Computed values

Compound	Space group	Method	Density of states within about 0.2 eV of the Fermi energy [states/eV per atom]
Sn<sub>3</sub>SeS<sub>3</sub>Te<sub>2</sub>	P3m1, no. 156	r2SCAN+D3(BJ)	0.208